r2SCAN+rVV10 gives CsBaCl3 (Pnma) a calculated bandgap energy of 5.9 eV.

PBE gives PS₄Sb (I4₁, No. 80) a calculated bandgap energy of 1.1 eV.

PBE gives the lanthanum nickel silicide LaNi₂Si (R3̄m, No. 166) a calculated bandgap energy of 0.0 eV.

r2SCAN gives the nickel cadmium antimonide NiCdSb₂ (P3̄m1, No. 164) (NSP calculation) a calculated bandgap energy of 0.0 eV.